| compound | symmetry | case | method | result | observed |
|---|---|---|---|---|---|
| rhombohedral potassium metaniobate | R3m | - | HSE06 | theoretical direct band gap 4.87 eV; crystal density 4.61 g/cm3; energy relative to the most stable decomposition products -54 meV/atom | KNbO3 (perovskite type): density = 4.62 g/cm³ (X-ray cell volume) |
| KRu(PO4)2 | C2/m | - | r2SCAN | theoretical direct band gap 1.01 eV | - |
| Ba2BN2H3 | P3m1 | - | HSE06 | theoretical direct band gap 4.08 eV | - |
| Li4RhO4 | P42/mcm | - | r2SCAN | theoretical direct band gap 1.06 eV | - |
| BaAgAs | P63/mmc | - | r2SCAN+rVV10 | theoretical direct band gap 0.39 eV | - |
| K2UTcO6 | Fm-3m | - | r2SCAN+U | theoretical direct band gap 0.88 eV | - |
| RbAuSe3 | C2/c | - | r2SCAN | theoretical direct band gap 1.63 eV | - |
| KRhS2 | R-3m | - | PBE | theoretical direct band gap 1.18 eV | - |
| Hf4TaNb3O18 | P1 | spin polarization neglected | r2SCAN+rVV10 | theoretical direct band gap 3.12 eV | - |
| GeSiTe3 | C2/m | - | vdW-DF3-opt2 | theoretical direct band gap 0.70 eV | - |
| SnF3 | Fm-3m | - | PBE | theoretical direct band gap 3.39 eV | - |
| CuFeO(OH)2F | Cc | - | r2SCAN | theoretical direct band gap 1.20 eV | - |